DFT results

r2SCAN+U predicts that Y11W12O45(BO3) in Cm has a formation energy from the elements of -2.9 eV per atom.
DFT (r2SCAN) predicts that SrZr4C3N2 in R-3m has a net spin moment of 0.0 Bohr magnetons per atom.
r2SCAN+rVV10 predicts that the BaSrPdTiO6 (110) surface in F-43m has a surface energy γ of 1.5 J/m2.
DFT (r2SCAN) gives TiCoGe in F-43m (elements: metals) a minimum site-exchange energy of two unlike atoms of 0.76 eV.